First-principles data

Calculations on I41md NbP(103) on I-42d CuInS2(101) with r²SCAN+rVV10 yield a minimum distance across the interface d_min of 2.22 Å and an interface dipole potential step ΔV of -0.29 eV.

With r²SCAN+rVV10, we obtain for two-layer Nb2PdS6 an interlayer normal stiffness of 65.4 GPa/nm, a shear stiffness of 25.8 GPa/nm and a z_min(upper-layer nuclei) − z_max(lower-layer nuclei) of 2.247 Å.